DFT results

Measurements on unstrained LiNbO3 (R3c) find a band gap of 4.0 eV (approximate value). Within LDA, LiNbO3 [P21/c] (uniaxially strained by +3% along [010]) is found to have a theoretical E_g of 3.25 eV.
Within HSE06@PBE, La2SSe2 [P-6m2] (under biaxial strain of -1% in the (10-10) plane) is found to have a theoretical E_g of 2.20 eV.